Calculated properties

trigonal tellurium in P3_221, +1% uniaxial strain along [1-100], other dimensions held by PBEsol+D3(BJ) => calculated electronic band gap 0.00 eV; vs measured: unstrained Te (hexagonal, P3121): band gap = 0.32 eV (electrical conductivity)
PZT 50/50 in Pmm2, +1.5% biaxial strain in the (010) plane, other dimensions held by HSE => calculated minimum direct energy gap 3.639 eV
ordered Sn1.5Ge1.5N4 in R3 by PET-OMat-S+D3(BJ) (machine-learned potential) => heat of formation 0.05 eV/atom
HfTaSnS6 in P3m1 by LDA => DOS within ~0.2 eV of EF 0.254 states/eV per atom
MgPb2TeO6 in Fm-3m by r²SCAN => calculated electronic band gap 3.36 eV
gallium antimonide-I, +2% biaxial strain in the (001) plane, other dimensions held by GGA-PBE => minimum optical phonon frequency ω_min at the Γ point (imaginary modes negative) 199.7 cm^-1
ordered Ga0.125Al0.875N in P3m1 by PBE0@PBE => calculated minimum direct energy gap 5.352 eV
LiCuZrS3 in Cmcm, +1.5% biaxial strain in the (001) plane by GGA-PBE => lattice parameter a 3.709 Å, cell length b 12.53 Å, unit cell dimension c 9.736 Å, density 3.784 g cm⁻³, nearest-neighbor distance averaged over all atoms 2.425 Å, shortest S nearest-neighbour distance 2.276 Å